According to harmonic transition-state theory on r²SCAN+rVV10//rev-vdW-DF2, the dissociation of adsorbed HCOOH into adsorbed COOH and H on Ir(111) (remark: the same calculation in rev-vdW-DF2 missed its lab check on barriers) has a log10 of the forward rate coefficient in s⁻¹ at 200 °C of 5.9, a log10 of the forward rate coefficient in s⁻¹ at 300 °C of 7.0, a log10 of the forward rate coefficient in s⁻¹ at 400 °C of 7.7, a log10 of the reverse rate constant in s⁻¹ at 300 °C, per site at unit coverages of -0.7 and a log10 of the reaction probability per incident gas molecule at 300 °C of -1.5.
According to ωB97M-V//r²SCAN+rVV10, 1,2,4-triazole adsorbed on amorphous HfO2 with 6.7 OH per nm² (undissociated, 0.84 molecules/nm²) (remark: not checked against measurements; one small patch, and a learned potential made the glass) has an adsorption energy E_ads (negative = exothermic) of -1.59 eV.
According to LC-ωPBE-D3(BJ)/SMD//B3LYP-D4, the aqueous cleavage of the Si-O bond of Si(OH)2-O in the ring Si(OH)2O(SiH2O)4 (a cluster model of SiO2) by H3PO4 (3 added explicit waters, c(etchant) = 1 mol/L, along the associative path) (remark: this method missed its lab check; in ωB97M-V/SMD it lies below a neighboring minimum, so is no barrier from that side) has a first transition-state free energy referenced to the reactants at infinite separation (silicon–oxygen bond formation, 25 °C) of 46.6 kJ/mol.
According to RPBE on rev-vdW-DF2 geometries, Ir adatom on free-standing O-doped 1H-TaS2 monolayer (one upper-face S replaced by O) (remark: not checked against measurements; a trap on the path costs more to leave; from below, a trap on the path costs more to leave) has an Ea for penetration of the sheet from above, from the landing site of 1.85 eV and a ΔE‡ for upward passage through the sheet, relative to the landing site on the lower face of 2.27 eV.
At the r²SCAN + a Boltzmann-Landauer line model level, a polycrystalline CsCl-type RuAl interconnect line with no liner (aspect ratio 2, 295 K, diffuse walls, grain length = line width) (remark: not checked against measurements; some of the line model's inputs missed their lab checks; the grain boundaries' resistance may not be converged; a grain boundary is taken without spin, though a magnetic state lies lower; another form of a grain boundary would change it) shows a ρ (W = 8 nm trench) of 30.6 μΩ-cm, a ρ (W = 10 nm trench) of 25.7 μΩ-cm, a ρ (W = 15 nm trench) of 19.3 μΩ-cm, a ρ (W = 20 nm trench) of 16.1 μΩ-cm and a ρ (W = 50 nm trench) of 10.4 μΩ-cm.
According to r²SCAN ΔSCF on r²SCAN+rVV10 geometries, a surface Ti atom (bonded to 2 O and 3 N, and to O of the adsorbate; 1.1 Å below the adsorbate-free surface's top heavy atom; one of 3 alike) beside reacted butanal (turned into C4H9O2 (with OH from the slab, on Ti)) on TiN(111) slab capped by a complete O plane in place of the next N plane, with one O–H bond per three capping O atoms (surface coverage 1.08 nm⁻²) (remark: its lab check passed, but had no case like this; an idealized termination; its calibration, in a metal, may not carry over; other products may be lower) has a Ti 2p3/2 core-level binding energy relative to EF (calibrated against one experimental peak) of 454.99 eV.
According to RPBE//rev-vdW-DF2, Ru(Me-amd)(CO)2 adsorbed on Ru(10-15) (Me-amd: N,N'-dimethylacetamidinate) (remark: the same calculation in rev-vdW-DF2 missed its lab check) has an energy of formation from Ru(s), CH4(g), NH3(g), H2O(g) and H2(g) of 7.26 eV.
According to GGA-PBEsol, rutile-type TiO2 with 2 substitutional Al on the Ti sublattice and 1 vacancy on the O sublattice per 16-formula-unit cell ((110) film commensurately strained to a IrO2 substrate, minimum-energy configuration among those examined, Cm symmetry, ideal rutile axes ordered a ≤ b) (remark: the same calculation in PBEsol on the r2SCAN+rVV10 structure missed its lab check; the rutile cell can't hold a distortion that may lower it; for one orientation of the dopants) has an optical relative permittivity parallel to a of 6.29, a relative permittivity at optical frequencies for E ∥ b of 6.29 and a clamped-ion dielectric constant in the c direction of 6.72.
According to ωB97M-V//ωB97X-D3(BJ), gas-phase cleavage of the parent ion ZnF(NH2)⁺ into the fragment ion Zn(NH2)⁺ and atomic F (remark: not checked against measurements) has a D(0 K) of 3.76 eV.
At the harmonic transition-state theory on rev-vdW-DF2 level, the reaction N2H4* → NH2NH* + H* on Mo(110) precovered with 8.0 O per nm² (1.12 nm² cell) (remark: this method missed its lab check on clean surfaces' barriers; the barrier may be too high, as the path starts above the reactants' lowest state) shows a log10 of the forward rate coefficient in s⁻¹ at 200 °C of 3.3, a log10 of the forward rate coefficient in s⁻¹ at 300 °C of 4.8, a log10 of the forward rate coefficient in s⁻¹ at 400 °C of 6.0 and a log10 of the reverse rate constant in s⁻¹ at 300 °C, per site at unit coverages of -2.2.
According to r²SCAN, the Σ7 (321)[-111] symmetric tilt grain boundary in bcc Fe (remark: r2SCAN probably overstates its magnetism) has a shortest Fe-Fe distance of 2.33 Å.
At the r²SCAN level, a Ga atom (bonded to 4 O; 3.88 Å from the defect) at interstitial H (charge -1; as a hydroxyl; nearest metals Zn at 2.4 Å, Zn at 2.4 Å, Ga at 3.1 Å, In at 3.4 Å and Ga at 3.4 Å) in amorphous In-Ga-Zn oxide (In:Ga:Zn = 1:1:4) (remark: such values missed their lab check; a learned potential made the glass; metals trap two of the electrons, and in HSE06 such forms are almost never as stable as charge +1) shows a ⁷¹Ga quadrupolar coupling constant C_Q of -14.6 MHz and an electric field gradient asymmetry parameter of 0.65.